DFT results

A Mo(Sn) center in 4H-SnS₂ (1 in 8) was studied in r2SCAN (remark: doubtful: it includes the strain energy of another functional's geometry), where its substitutional energy equals 0.1 eV.